{"formula": "Mo4 Ta1 W3", "sg": "Pmmm", "xc": "HSE12s", "calculated VBM–CBM gap [eV]": 0.00}
{"formula": "C5 Hf1 Si2 W2", "sg": "P3m1", "xc": "HSE12", "volume [A^3/atom]": 12.3}